an O vacancy near the interface of amorphous HfO2 on amorphous InGa3Zn2O8, 0.9 Å into the amorphous HfO2 from interface 2, at a site bonded to 2 Hf + 1 Zn by DFT-HSE06 (remark: one site in one model; one charge is only metastable; not converged with the cell's size; this method missed its lab check) → +1/0 CTL referenced to the VBM of amorphous InGa₃Zn₂O₈ 2.91 eV, E_C − E_t (+1/0, a-InGa₃Zn₂O₈) -0.04 eV, +1/0 CTL referenced to the VBM of amorphous HfO₂ 2.83 eV, E_C − E_t (+1/0, a-HfO₂) 2.72 eV
an O vacancy near the interface of amorphous Al2O3 on amorphous InGa3Zn2O8, 2.0 Å into the amorphous Al2O3 from interface 1 by DFT-HSE06 (remark: one site in one model; one charge is only metastable; includes a wider rearrangement of the stack; an unsure charge correction; a lower structure may be missing; this method missed its lab check) → +2/+1 CTL referenced to the VBM of amorphous InGa₃Zn₂O₈ 4.21 eV, +2/0 CTL referenced to the VBM of amorphous InGa₃Zn₂O₈ 3.36 eV